Computed values

SrCrTiO6 (No. 2)
functional: r2SCAN
calculated density: 3.95 g/cm^3
formation energy ΔEcp relative to the most competing phases: 44 meV per atom
cohesive energy of the solid: 5.77 eV atom⁻¹

MgTiNb2 (No. 129), spin-unpolarized
functional: r2SCAN
calculated density: 5.74 g/cm^3
cohesive energy of the solid: 4.66 eV atom⁻¹
DOS at the Fermi level: 1.132 per eV per atom